Simulation summary

ZnTe in F-43m, Al on Zn's site, charge +1 by r2SCAN => Al off-site displacement Δr 0.00 Å